Computed values

Q: What does r²SCAN give for ZrCo2Sn2 (space group Pmmn)?
A: The d ln μ/d ln V of the magnetic moment μ is 3.27 and the bulk modulus (K) is 125 GPa.

Q: What does r²SCAN give for Sc6PdBi2 (space group P-62m)?
A: The d ln μ/d ln V of the magnetic moment μ is 0.58 and the bulk modulus (K) is 72.4 GPa.